DFT results

With r²SCAN, we obtain for the neutral V_Te defect (site 1 of 3) in a sheet of ordered Sb2Se1.5Te1.5 (20-atom supercell, referenced to the pure elements) a defect formation enthalpy ΔHf of 1.40 eV.
With r²SCAN, we obtain for LaSrO4 [#8] a density of states N(E) averaged over approximately EF ± 0.2 eV of 1.166 states/eV per atom.
With SevenNet-0 (machine-learned potential), we obtain for BiNa3O4(010) surface [#13] (13.4 Å thick film) a surface energy σ of 0.55 J m-2.
With r2SCAN+D3(BJ), we obtain for Pd2Y3 [#127] a formation energy per atom of -0.74 eV/atom.
With SevenNet-0 (machine-learned potential), we obtain for the neutral V_In defect (site 2 of 5) in AlIn5As4Sb2 [#156] (36-atom supercell, referenced to the pure elements) a defect formation enthalpy ΔHf of 2.14 eV.
With PBEsol, we obtain for the K_Sr defect in ordered SrPd2In1.5Ga0.5 [#115] (site fraction 1/8) a density of states N(E) averaged over approximately EF ± 0.4 eV of 0.489 states/eV per atom.
With HSE06, we obtain for the neutral V_Sc defect in AgPd2Sc [#123] (32-atom supercell, referenced to the pure elements) (remark: doubtful: it includes the strain energy of another functional's geometry) a defect formation enthalpy ΔHf of 2.50 eV.
Calculations on tetragonal molybdenum dioxide(110) surface (13.1 Å thick film) with HSE06 yield a theoretical band gap of 0.00 eV.